{"compound": "magnesium oxide", "method": "vdW-DF2", "zone-center TO phonon frequency [cm-1]": 350, "observed": "zone-centre TO phonon = 401 cm⁻¹ (295 K, from oscillator fit to reflectance, infrared reflectance)"}
{"compound": "delafossite cuprous ferrite", "space_group": "R-3m, #166", "method": "PBE+U", "remark": "the highest polar mode's", "zone-center TO phonon frequency [cm-1]": 585}
{"compound": "rock salt calcium sulfide", "method": "PET-OMat, harmonic, on a structure that the potential relaxed and DFT didn't", "zone-center TO phonon frequency [cm-1]": 217, "observed": "zone-centre TO phonon = 229 cm⁻¹"}
{"compound": "1T-zirconium disulfide", "method": "HSEsol", "remark": "the highest polar mode's", "zone-center TO phonon frequency [cm-1]": 342}
{"compound": "scheelite-type calcium tungstate", "method": "BLYP", "remark": "the highest polar mode's", "zone-center TO phonon frequency [cm-1]": 755}
{"compound": "rock salt indium monotelluride", "method": "optB88-vdW", "zone-center TO phonon frequency [cm-1]": 80.4}
{"compound": "rutile manganese(II) fluoride", "space_group": "P4_2/mnm, #136", "method": "r2SCAN+rVV10", "remark": "the highest polar mode's", "zone-center TO phonon frequency [cm-1]": 375}
{"compound": "germanium", "method": "optB88-vdW", "zone-center TO phonon frequency [cm-1]": 272, "LO phonon frequency at Γ [cm-1]": 272, "observed": "zone-centre TO phonon = 300.6 cm⁻¹ (298 K, Raman scattering), zone-centre LO phonon = 303 cm⁻¹ (298 K)"}
{"compound": "ZnTe", "space_group": "F-43m", "method": "r2SCAN+D4", "zone-center TO phonon frequency [cm-1]": 180, "observed": "zone-centre TO phonon = 179 cm⁻¹ (zincblende, 298 K, Raman scattering)"}
{"compound": "zinc-blende ZnS", "space_group": "F-43m", "method": "OFR2", "zone-center TO phonon frequency [cm-1]": 279, "observed": "zone-centre TO phonon = 279 cm⁻¹ (zincblende)"}
{"compound": "CuCrO2", "space_group": "R-3m", "method": "r2SCAN meta-GGA", "remark": "the highest polar mode's", "zone-center TO phonon frequency [cm-1]": 688}
{"compound": "magnesium silicide", "space_group": "Fm-3m, #225", "method": "RPBE", "zone-center TO phonon frequency [cm-1]": 265, "observed": "zone-centre TO phonon = 271 cm⁻¹ (300 K, dispersive Fourier reflection spectroscopy)"}